First-principles data

CoRu (Pm, monoclinic), -0.75% biaxial strain in the (001) plane
functional: PBEsol
total magnetic moment per atom: 0.41 Bohr magnetons per atom

CoKO7V2 (P2/c, monoclinic)
functional: r2SCAN
total magnetic moment per atom: 0.00 Bohr magnetons per atom

HCrSe2 (Cmcm)
functional: LDA
total magnetic moment per atom: 0.75 Bohr magnetons per atom

FeO3Zr (R-3, rhombohedral)
functional: PBEsol
remark: not the ground state
total magnetic moment per atom: 0.00 Bohr magnetons per atom